First-principles data

When a lithium substitutional in α-Ge (with the pure elements as reservoirs) is calculated with rev-vdW-DF2 with HSE06 band edges (remark: an unsure finite-size correction; not checked against measurements), the formation energy with the Fermi level at midgap is 1.41 eV and the favored charge state for the Fermi level at the gap center is -3 e.

We ran r²SCAN with HSE06 band edges on interstitial Fe in rutile MgF2 (space group P42/mnm) (with the pure elements as reservoirs) (remark: a lower state may be missing; an unsure finite-size correction; not checked against measurements) and found that its formation energy with the Fermi level at midgap is 3.06 eV and its favored charge state for the Fermi level at the gap center is 2 e.